Computed values

Within PET-OMat-S+D3(BJ) (machine-learned potential), Ba2PbBr3I3 [P-62m] (remark: doubtful: the cell and its end members may not have kept one structure) is found to have an alloy formation enthalpy from the P-62m parent compounds BaBrI and PbBrI of 9.360 meV atom⁻¹.